We ran r2SCAN+rVV10 on lithium silver iron telluride (LiAgFe$_2$Te$_4$) [#82] and found that its modulus of rigidity is 10 GPa and its modulus of elasticity in tension is 26 GPa. When R-niobia [#12] is calculated with r2SCAN meta-GGA, the volumetric strain ΔV/V$_0$ due to filling with Li is 3.2 %, the average Li insertion potential vs. Li metal is 1.59 V, the average binding energy per Li atom in the voids is 1.59 eV, the number of Li atoms inserted per formula unit is 1 and the energy above competing phases after full Li insertion is 81 meV per atom. When magnesium ruthenium oxide (Mg$_6$RuO$_8$) [#225] is calculated with r2SCAN meta-GGA, the magnetization M is 0.00 μB/atom. We ran r2SCAN meta-GGA on the (10$\bar{1}$0) face of La-Pd compound LaPd$_5$ [#191] and found that its surface formation energy is 1.46 J m-2.